Calculated properties

r2SCAN gives CaCu₆Si₂ (P4/mmm) a ΔHf of -0.21 eV per atom.
r²SCAN+D3(BJ) gives Sn2NbSe2Te4 (P3m1) a ΔHf of -0.32 eV per atom.
rev-vdW-DF2 predicts that Sn₃Se₄Te₂ (P6̄m2) has a ΔHf of -0.13 eV per atom.
LDA predicts that BaFeSeO6 (P312) (remark: doubtful: it includes the strain energy of another functional's geometry) has a ΔHf of -1.76 eV per atom.